DFT results

## isolated Ta adatom at the A-type step (square microfacet) of Ir(111)
transition-state theory on PBEsol with r2SCAN+rVV10's prefactor results
remark: the same calculation in r2SCAN+rVV10 missed its lab check on barriers
downhill hop rate across the step edge, per path, 25 °C: 3.5e-10 s⁻¹
downhill hop rate across the step edge, per path, 100 °C: 8.8e-06 s⁻¹
downhill hop rate across the step edge, per path, 250 °C: 0.94 s⁻¹
downhill hop rate across the step edge, per path, 400 °C: 570 s⁻¹

## isolated magnesium adatom at an A step on Mg(0001)
transition-state theory on r2SCAN+rVV10 results
remark: this method missed its lab check on barriers
downhill hop rate across the step edge, per path, 25 °C: 8.8e+09 s⁻¹
downhill hop rate across the step edge, per path, 100 °C: 3e+10 s⁻¹
downhill hop rate across the step edge, per path, 250 °C: 1.2e+11 s⁻¹

## isolated Mn adatom at the A-type step (square microfacet) of Ni(111)
transition-state theory on RPBE results
remark: the same calculation in r2SCAN+rVV10 missed its lab check on barriers
downhill hop rate across the step edge, per path, 25 °C: 4900 s⁻¹
downhill hop rate across the step edge, per path, 100 °C: 260000 s⁻¹
downhill hop rate across the step edge, per path, 250 °C: 2.3e+07 s⁻¹
downhill hop rate across the step edge, per path, 400 °C: 2.8e+08 s⁻¹

## a single Sb adatom at an A step (with a square microfacet) of Re(0001)
transition-state theory on PBEsol with r2SCAN+rVV10's prefactor results
remark: the same calculation in r2SCAN+rVV10 missed its lab check on barriers
downhill hop rate across the step edge, per path, 25 °C: 400000 s⁻¹
downhill hop rate across the step edge, per path, 100 °C: 8.9e+06 s⁻¹
downhill hop rate across the step edge, per path, 250 °C: 3.1e+08 s⁻¹
downhill hop rate across the step edge, per path, 400 °C: 2.2e+09 s⁻¹

## a single W adatom at an A step (with a square microfacet) of Cu(111)
transition-state theory on r2SCAN+rVV10 results
remark: this method missed its lab check on barriers; the adatom is metastable, as it's lower once it enters or rearranges the surface
downhill hop rate across the step edge, per path, 25 °C: 0.15 s⁻¹
downhill hop rate across the step edge, per path, 100 °C: 61 s⁻¹
downhill hop rate across the step edge, per path, 250 °C: 60000 s⁻¹
downhill hop rate across the step edge, per path, 400 °C: 2.7e+06 s⁻¹

## isolated In adatom at the A-type step (square microfacet) of Au(111)
transition-state theory on r2SCAN+rVV10 results
remark: this method missed its lab check on barriers; only a scale, as the barrier is under 3 kT
downhill hop rate across the step edge, per path, 250 °C: 6.3e+10 s⁻¹
downhill hop rate across the step edge, per path, 400 °C: 1.1e+11 s⁻¹

## lone Co adatom on stepped Pd(111) at the B step (triangular microfacet)
transition-state theory on RPBE with PBEsol's prefactor results
remark: the same calculation in r2SCAN+rVV10 missed its lab check on barriers; the adatom is metastable, as it's lower once it enters or rearranges the surface; the slab's magnetism may be an artefact
downhill hop rate across the step edge, per path, 25 °C: 480 s⁻¹
downhill hop rate across the step edge, per path, 100 °C: 45000 s⁻¹
downhill hop rate across the step edge, per path, 250 °C: 7.8e+06 s⁻¹
downhill hop rate across the step edge, per path, 400 °C: 1.4e+08 s⁻¹

## lone aluminum adatom at a B step on Al(111) whose edge has zinc in every second site
transition-state theory on PBEsol with r2SCAN+rVV10's prefactor results
remark: the same calculation in r2SCAN+rVV10 missed its lab check on barriers; the adatom is metastable, as it's lower once it enters or rearranges the surface; the added element's arrangement is assumed
downhill hop rate across the step edge, per path, 25 °C: 6.9e+09 s⁻¹
downhill hop rate across the step edge, per path, 100 °C: 2.3e+10 s⁻¹
downhill hop rate across the step edge, per path, 250 °C: 9e+10 s⁻¹

## lone Ti adatom on stepped Ru(0001) at the B step (triangular microfacet)
transition-state theory on RPBE with PBEsol's prefactor results
remark: the same calculation in r2SCAN+rVV10 missed its lab check on barriers
downhill hop rate across the step edge, per path, 25 °C: 0.68 s⁻¹
downhill hop rate across the step edge, per path, 100 °C: 240 s⁻¹
downhill hop rate across the step edge, per path, 250 °C: 190000 s⁻¹
downhill hop rate across the step edge, per path, 400 °C: 7.9e+06 s⁻¹

## isolated Ir adatom at the A-type step (square microfacet) of Ag(111)
transition-state theory on RPBE with r2SCAN+rVV10's prefactor results
remark: the same calculation in r2SCAN+rVV10 missed its lab check on barriers; the adatom is metastable, as it's lower once it enters or rearranges the surface
downhill hop rate across the step edge, per path, 25 °C: 0.036 s⁻¹
downhill hop rate across the step edge, per path, 100 °C: 21 s⁻¹
downhill hop rate across the step edge, per path, 250 °C: 32000 s⁻¹
downhill hop rate across the step edge, per path, 400 °C: 1.8e+06 s⁻¹

## lone Sn adatom on stepped Rh(111) at the B step (triangular microfacet)
transition-state theory on PBEsol results
remark: the same calculation in r2SCAN+rVV10 missed its lab check on barriers
downhill hop rate across the step edge, per path, 25 °C: 430 s⁻¹
downhill hop rate across the step edge, per path, 100 °C: 34000 s⁻¹
downhill hop rate across the step edge, per path, 250 °C: 5.1e+06 s⁻¹
downhill hop rate across the step edge, per path, 400 °C: 8.1e+07 s⁻¹

## a single Zn adatom at a close-packed step of W(110)
transition-state theory on RPBE with r2SCAN+rVV10's prefactor results
remark: the same calculation in r2SCAN+rVV10 missed its lab check on barriers
downhill hop rate across the step edge, per path, 25 °C: 2.5e+07 s⁻¹
downhill hop rate across the step edge, per path, 100 °C: 2.5e+08 s⁻¹
downhill hop rate across the step edge, per path, 250 °C: 3.4e+09 s⁻¹
downhill hop rate across the step edge, per path, 400 °C: 1.5e+10 s⁻¹